First-principles data

Calculations on Cu2MnGeSe4 [Pmn21] with GGA-PBEsol (remark: doubtful: the moment doesn't fit the electron count, so bands are partly filled on this k-mesh) yield a density of states within about 0.4 eV of the Fermi level of 0.182 states/eV per atom, a spin polarisation near the Fermi level of -20.78 % and a largest spin moment on one atom of 4.087 μB. With r²SCAN-L, we obtain for tin incorporated on the indium sublattice (Sn$_{In}$) in Zr$_3$InC [Cmcm, #63] (1 in 6) a density of states within about 0.4 eV of the Fermi level of 0.632 states/eV per atom. Calculations on Pd7Cu4Ga [P-3m1] with r²SCAN yield a density of states within about 0.4 eV of the Fermi level of 0.548 states/eV per atom. With optB88-vdW, we obtain for a neutral antimony-on-nickel antisite (Sb$_{Ni}$) in InNiSb [F$\bar{4}$3m, #216] (24-atom cell) (remark: doubtful) a density of states within about 0.4 eV of the Fermi level of 0.458 states/eV per atom. Calculations on Ga substituting for C in Sr2CN2ClBr [Cm] (25% Ga) with r²SCAN+D4 yield a net spin moment of the cell of 1 μB and a largest spin moment on one atom of 0.482 μB. With r²SCAN+rVV10, we obtain for RbTiSe$_2$ [C2/c, #15] a magnetic moment of 0.2 μB per atom. With GGA-PBEsol, we obtain for a CsKS(100) slab [P4/nmm, #129] (10.1 Å film) an ionization energy of 2.9 eV. Calculations on a ScCrO$_4$(110) slab [I4$_1$/amd, #141] (4.8 Å film) with GGA-PBEsol yield a theoretical band gap of 0.0 eV.